Calculated properties

rhombohedral CdTiP2 (space group R3m) / PET-OMAD-S (machine-learned potential) / formation enthalpy: -0.23 eV atom⁻¹
CaHgBi (space group F-43m), on the lattice of CaAuBi / DFT (LDA) / electronic DOS in a window of about ±0.2 eV centered on the Fermi energy: 0.594 states/eV per atom / mean magnitude of the group velocity on the Fermi surface: 5.620 10⁵ m/s
β-tridymite SiO2 (space group P6_3/mmc), ε_biax = +1.6% in the (10-10) plane / DFT-PBE / E_strain: 6.114 meV atom⁻¹ / half-trace of the in-plane stress tensor (compression negative): 3.555 GPa
orthorhombic Ru3Ir5 (space group Amm2), ε_biax = +1.2% in the (001) plane / DFT-r2SCAN / a-axis lattice constant: 4.399 Å / cell length b: 5.522 Å / c: 9.382 Å / mass density: 18.42 g/cm3 / mean nearest-neighbour distance: 2.699 Å / shortest Ir nearest-neighbour distance: 2.697 Å